Computed values

Nb9Mo7 (Pm-3m), W substituting for Nb (next to 8 Nb), 1 in 18 | HSE | substitution energy: -0.1 eV
Sn6GeSi9 (Cm), P substituting for Si (site 8 of 9), 1 in 27 | GGA-PBEsol | substitution energy: 0.3 eV